GdAlO<sub>3</sub> with the ilmenite structure, relaxed to zero stress by GGA-PBEsol (remark: not checked against measurements; the ilmenite-type cell's phonons weren't tested) => energy difference ΔE relative to the perovskite structure 1052.0 meV per formula unit
ilmenite-type CaZrO3, stress-free by HSE06 on r2SCAN+rVV10 geometries (remark: not checked against measurements; the ilmenite-type cell's phonons weren't tested) => energy difference ΔE relative to the perovskite structure 37.6 meV per formula unit
defect-pyrochlore BaZrO3, stress-free by r2SCAN+rVV10 (remark: not checked against measurements; the defect-pyrochlore cell's phonons weren't tested) => energy difference ΔE relative to the perovskite structure 1593.2 meV per formula unit
SmScO<sub>3</sub> with the ilmenite structure, relaxed to zero stress by DFT-LDA (remark: not checked against measurements; the ilmenite-type cell's phonons weren't tested) => energy difference ΔE relative to the perovskite structure 528.6 meV per formula unit